DFT results

| compound | space group | case | method | ΔM_tot per vacancy [Bohr magnetons] |
|---|---|---|---|---|
| Li3FeCr2O6 | C2/m | neutral V_O | r²SCAN+U | 2 |